Simulation summary

[r2SCAN+rVV10] SrBi2 (C2/m): crystal density = 7.58 g/cm^3, ΔE vs. competing phases = 114 meV/atom, cohesive energy E_c = 2.96 eV per atom, Fermi-level density of states = 0.37 per eV per atom
[DFT (r2SCAN)] La3Bi2Se (Immm): crystal density = 7.41 g/cm^3, ΔE vs. competing phases = 18 meV/atom, cohesive energy E_c = 4.76 eV per atom, Fermi-level density of states = 0.37 per eV per atom
[DFT (r2SCAN)] Sc2OsIr (Fm-3m): net magnetization = 0.00 μB per atom
[DFT (r2SCAN)] Fe2Pd5 (I4/mmm): volume = 14.3 Å³/atom